{"compound": "monoclinic HfO2(001) after amination to coverages of 3.8 nm⁻² bridging NH2 and 3.8 nm⁻² bridging OH", "system": "reaction N-H* + RuO4 → N-RuO3(OH)* (with one of the surface's N pulled off it and onto the Ru in the product's settled form), cell footprint 1.06 nm², gas pressure set to 10 Pa", "method": "transition-state theory on HSE06-D3(BJ)//r2SCAN+rVV10", "remark": "r2SCAN+rVV10 missed its lab check on sticking probabilities; the slab has a lower form", "log10(k_rev/s⁻¹) at 250 °C": -5.4}
{"compound": "bare W(110)", "system": "(cyclopentadienyl)tris(dimethylamido)hafnium adsorbed on a full inhibitor layer of benzenethiol (bound by PhSH → C6H5S* + ½ H2; 2.0 per nm²), less one molecule per cell,, 1.48 nm² cell", "method": "r2SCAN+rVV10", "shortest C–W distance between the molecule and the surface (C in the molecule, W in the surface) [angstrom]": 2.14, "height of the precursor's Hf relative to the undisturbed layer's topmost non-H atom [angstrom]": 2.1, "Bader net charge of the adsorbate [e]": -1.08}
{"compound": "clean (0001) surface of ruthenium", "system": "reaction [C4H7O]* + HfI4 → I* + [C4H7O]HfI3* at a full inhibitor layer of butanal (bound by butanal → C4H7O* + ½ H2; 3.8 per nm²), cell footprint 1.57 nm², gas pressure set to 10 Pa", "method": "transition-state theory on rev-vdW-DF2//r2SCAN+rVV10", "remark": "not checked against measurements; from a constrained structure, not a true saddle; the top may be a constrained point on the way into the layer; with estimated vibrations", "Arrhenius activation energy Ea with the adsorbed state as initial state, T = 250 °C [eV]": 0.39, "log10(k_rev/s⁻¹) at 250 °C": 0.0, "log10 of the forward rate per site in s⁻¹ at 250 °C, ignoring the reverse reaction": -1.1}
{"compound": "a-SiO2 slab with 4.1 surface OH per nm²", "system": "reaction [C7H5O2]* + MoCl5 → Cl* + [C7H5O2]MoCl4 at a full inhibitor layer of benzoic acid (bound by PhCOOH + OH* → C7H5O2* + H2O; 3.4 per nm²), less one molecule per cell,, cell footprint 1.45 nm², gas pressure set to 10 Pa", "method": "transition-state theory on r2SCAN+rVV10", "remark": "not checked against measurements; one patch of a glass that a learned potential made; the slab has a lower form; with estimated vibrations", "log₁₀ of the net reaction rate per surface site (s⁻¹) at 250 °C, side reactions ignored": -10.4, "log₁₀ of the net reaction rate per surface site (s⁻¹) at 400 °C, side reactions ignored": -8.4, "log₁₀ of the net reaction rate per surface site (s⁻¹) at 550 °C, side reactions ignored": -7.1}
{"compound": "clean (111) surface of copper", "system": "HfCl4 adsorbed on a full inhibitor layer of butylsilane (bound by SiH3(nBu) → SiC4H11* + ½ H2; 6.1 per nm²), cell footprint 1.48 nm², gas pressure set to 10 Pa", "method": "transition-state theory on optB88-vdW//r2SCAN+rVV10", "remark": "not checked against measurements; with estimated vibrations", "log10 θeq of the intact molecule at 250 °C, neglecting reactions": -9.1}
{"compound": "bare TiN(100) slab", "system": "reaction LaCp3 → C15H14La* + H* (by C-H scission, on the surface's metal atoms; LaCp3 = tris(cyclopentadienyl)lanthanum) at a full inhibitor layer of butanethiol (bound by BuSH → C4H9S* + ½ H2; 5.6 per nm²), cell footprint 1.78 nm², gas pressure set to 10 Pa", "method": "transition-state theory on r2SCAN+rVV10", "remark": "not checked against measurements; from a constrained structure, not a true saddle; other bonds change too; the final products' energy is unknown; the inhibitors move aside, over an unknown barrier; the reference layer relaxed to a lower form; with estimated vibrations", "log₁₀ of the net reaction rate per surface site (s⁻¹) at 150 °C, side reactions ignored": -71.6, "log₁₀ of the net reaction rate per surface site (s⁻¹) at 250 °C, side reactions ignored": -58.1, "log₁₀ of the net reaction rate per surface site (s⁻¹) at 350 °C, side reactions ignored": -49.0}